crystal  system  theory  remark  calculated band gap at Γ of the host cell before the molecule is added [eV]  calculated band gap E_g of the simulation cell (Γ point, pre-reactive complex) [eV]  calculated electronic gap of the cell at k = 0 in the transition state (TS) [eV]  calculated supercell band gap at Γ in the product state [eV]
CH₂-bridged OSG (SiCOH) with CH₂ at 25% of the bridging sites (modeled as Si₃₂C₁₆O₄₈H₃₂)  reaction Si-C + H2S → Si-SH + H-C of one molecule with one Si-C bond, at one 1.87 Å bond picked for a low transition state, with the attacked Si bonded to 2 O and 2 C, and the leaving C to 2 H and 2 Si at angles of 109°, 110° and 111° to the bond  r2SCAN+rVV10  the glass is a bond-switching model  5.50  5.49  4.29  5.04